Simulation summary

We ran hybrid DFT (HSE06) on an N dangling bond (backed by two Si) near the interface of nitrided SiO2 on Si(110) (0.2 Å into the Si from interface 2) (remark: one site in one model; the defect moves or rebonds away from this site; this method failed its lab check) and found that its +1/0 CTL with respect to the VBM of Si is 0.59 eV.